First-principles data

orthorhombic GaAlN₂ (space group Pmn2₁) was studied in DFT (r2SCAN) (remark: doubtful: it includes the strain energy of another functional's geometry), where its energy of formation equals -1.10 eV per atom.

monoclinic Sn₂OF₅ (space group C2/m) was studied in SevenNet-0 (machine-learned potential), where its energy of formation equals -2.26 eV per atom.

trigonal Ge₃SSeTe (space group P3m1) was studied in DFT-PBEsol, where its energy of formation equals -0.19 eV per atom.

hexagonal CuZn₄As₃ (space group P6̄m2) was studied in DFT-PBEsol, where its energy of formation equals 0.12 eV per atom.

Within DFT (r2SCAN), tetragonal AlTaS₄ (space group I4₁md) is found to have an energy of formation of -1.01 eV per atom.

monoclinic BaSr₃F₈ (space group C2/m) was studied in DFT-PBEsol, where its energy of formation equals -3.95 eV per atom.

Within DFT (LDA), rhombohedral Ba₄HgCdSn₂ (space group R3̄m) (remark: doubtful: it includes the strain energy of another functional's geometry) is found to have an energy of formation of -0.58 eV per atom.

Within DFT-PBEsol, PtCuAl2 (space group P4/mmm) is found to have an energy of formation of -0.59 eV per atom.